Computed values

Crystal & Method & Remark & Thermochemical threshold at 0 K [eV] \\
\hline
gas-phase dissociative ionization e⁻ + MoO2Cl(NEtMe) → MoO2(NEtMe)⁺ + Cl + 2 e⁻ & B2GP-PLYP-D3(BJ)//ωB97X-D3(BJ) & not checked against measurements & 12.08 \\